Calculated properties

- Al adatom on Al/Pt-terminated fluorite PtAl2(110), bulk-terminated surface: r2SCAN (remark: not checked against measurements; this ideal face wouldn't be stable in equilibrium) Vineyard attempt frequency across [-110] 34 THz, magnitude of the imaginary mode frequency at the saddle point for the hop across [-110] 1.2 THz
- the Ni vacancy on Ni/Si-terminated fluorite NiSi2(331), ideal cut, lowest-energy termination: r2SCAN (remark: not checked against measurements; its lowest form is Si vacancy plus Si on Ni's site; a lower path may exist; this ideal face wouldn't be stable in equilibrium) effective attempt frequency ν* (Vineyard) for migration along [-110] 170 THz, magnitude of the imaginary phonon frequency at the diffusion saddle point, along [-110] 3.1 THz
- vacant Si site at the Ca-terminated (010) facet of CaSi (structure type CrB), most stable termination, unreconstructed: r2SCAN (remark: not checked against measurements; uses lower magnetic states in which it wasn't relaxed) effective attempt frequency ν* (Vineyard) for migration along [001] 26 THz, magnitude of the imaginary phonon frequency at the diffusion saddle point, along [001] 2.6 THz
- vacant Ni site at the Al-terminated (111) facet of NiAl (structure type CsCl), most stable termination, unreconstructed: r2SCAN (remark: not checked against measurements; this ideal face wouldn't be stable in equilibrium) attempt frequency (Vineyard) 53 THz, magnitude of the imaginary frequency at the transition state 3.5 THz
- silicon adatom on the Lu termination of CrB-type LuSi(010), most stable termination, unreconstructed: r2SCAN (remark: not checked against measurements; this ideal face wouldn't be stable in equilibrium) effective attempt frequency ν* (Vineyard) for migration along [001] 6.1 THz, magnitude of the imaginary phonon frequency at the diffusion saddle point, along [001] 1.7 THz
- iridium adatom on the Si termination of MnP-type IrSi(011), most stable termination, unreconstructed: r2SCAN (remark: not checked against measurements; the perfect crystal would probably distort at 0 K; uses lower magnetic states in which it wasn't relaxed; the crystal distorts easily, so it may depend on the cell) Vineyard attempt frequency across [100] 4.6 THz, magnitude of the imaginary mode frequency at the saddle point for the hop across [100] 1.4 THz
- the Si adatom on Si-terminated CsCl-type RuSi(111), ideal cut, lowest-energy termination: r2SCAN (remark: not checked against measurements; this ideal face wouldn't be stable in equilibrium) attempt frequency (Vineyard) 14 THz, magnitude of the imaginary frequency at the transition state 1.6 THz
- the Al adatom on Al-terminated D513 Ni2Al3(10-10), ideal cut, lowest-energy termination: r2SCAN (remark: not checked against measurements) Vineyard attempt frequency across [010] 5.6 THz, magnitude of the imaginary mode frequency at the saddle point for the hop across [010] 2.5 THz
- adsorbed atomic Cu on the Al-terminated surface of (11-1)-oriented C2/m CuAl, most stable displacive 1×1 reconstruction found, indexed in the β = 125° cell: r2SCAN (remark: not checked against measurements; its lowest form is Cu on Al's site plus Al adatom; a lower form of the defect may exist; this form of the face wouldn't be stable in equilibrium; the path runs obliquely to this direction) effective attempt frequency ν* (Vineyard) for migration along [1-10] 55 THz, magnitude of the imaginary phonon frequency at the diffusion saddle point, along [1-10] 2.1 THz
- Al surface vacancy on C15 Al₂Lu(111) (Al-terminated), most stable termination, unreconstructed: r2SCAN (remark: not checked against measurements) attempt frequency (Vineyard) 26 THz, magnitude of the imaginary frequency at the transition state 3.7 THz
- W self-adatom on the (321) face of BCC W, bulk-terminated surface: r2SCAN (remark: not checked against measurements; a lower path may exist) Vineyard attempt frequency across [-111] 11 THz, magnitude of the imaginary mode frequency at the saddle point for the hop across [-111] 1.5 THz
- Pd2Si in P-62m, interstitial Si: r2SCAN (remark: not checked against measurements; the vibrations may not be converged with the k-points; the crystal distorts easily, so it may depend on the cell; may be far off, as the crystal is nearly unstable) ν* (Vineyard), ∥ c 0.45 THz
- Cu vacancy in the (100) surface of fcc Cu, bulk-terminated surface: r2SCAN (remark: not checked against measurements) attempt frequency (Vineyard) 30 THz, magnitude of the imaginary frequency at the transition state 1.5 THz
- Al adatom on Al-terminated L12 Al3Zr(110), most stable termination, unreconstructed: r2SCAN (remark: not checked against measurements) effective attempt frequency ν* (Vineyard) for migration along [001] 2.2 THz, magnitude of the imaginary phonon frequency at the diffusion saddle point, along [001] 0.8 THz
- the Al vacancy on fcc Al(311), ideal cut: r2SCAN (remark: not checked against measurements) Vineyard attempt frequency across [0-11] 350 THz, magnitude of the imaginary mode frequency at the saddle point for the hop across [0-11] 3.0 THz
- adatom of silicon on the Si-terminated (010) facet of ZrSi in the CrB structure, most stable termination, unreconstructed: r2SCAN (remark: not checked against measurements) Vineyard attempt frequency across [001] 9.2 THz, magnitude of the imaginary mode frequency at the saddle point for the hop across [001] 3.6 THz